{"compound": "CaZnSn", "space_group": "P-6m2", "method": "r2SCAN", "enthalpy of formation [eV/atom]": -0.5}
{"compound": "orthorhombic VTi2NaO6", "space_group": "Cmcm, #63", "method": "r2SCAN+rVV10", "enthalpy of formation [eV/atom]": -3.0}